Simulation summary

RhCo (#166), [1-100] axis strained uniaxially by +2%
functional: TPSS
net magnetization: 1.17 Bohr magnetons per atom

CrO3 (Ama2), -3.6% biaxial strain in the (001) plane
functional: vdW-DF2
remark: doubtful: the k-points may have missed a band edge, or a crossing of bands
effective mass of electrons: 5.02 m_e